DFT results

At the r2SCAN meta-GGA level, Ga$_4$Al$_2$SbPAs$_4$ (Cm) shows a mean electron effective mass of 0.10 m_e.
At the SG4 level, Ti$_3$ZrO$_8$ (Pm) (-1.2% uniaxial deformation along [010]) shows a mean electron effective mass of 3.70 m_e.